First-principles data

HISS + transition-state theory with a kT/h prefactor predicts that V_O near the interface of SiO₂ on Si₀.₅Ge₀.₅(001), Si₀.₅Ge₀.₅ lattice-matched in plane to Si (0.9 Å into the Si0.5Ge0.5 from interface 1, total charge 0, reaction: Si-Si + H2O → Si-OH + H-Si) (remark: one path at one site in one model; the bonds that change differ from those named; not checked against measurements) has a log10 kr (s⁻¹, ZPE-corrected, T = 125 °C) of -8.5 and a log10 kr (s⁻¹, ZPE-corrected, T = 400 °C) of 0.5.